Calculations on an O atom (bonded to 1 In and 3 Zn; to 1 In and 2 Zn without the defect; 2.68 Å from the defect) at interstitial H (charge -1; as H on metal; nearest metals Ga at 1.6 Å, In at 2.1 Å, Zn at 2.6 Å, Zn at 3.2 Å and Zn at 3.3 Å) in a-InGaZnO4 cooled at a rate of 3 × 10¹² K/s with DFT-r2SCAN (remark: not checked against measurements; a learned potential made the glass; usually not the lowest form at this charge; includes a lasting rearrangement of the glass; without the cell's charged background, about 0.2 eV higher per unit of positive charge; with the core hole its sign may differ) yield an initial-state oxygen 1s core-electron binding energy minus its mean value in the film without defects of 0.10 eV and an O 1s binding energy shift in the initial-state approximation, relative to the same atom without the defect of 0.36 eV.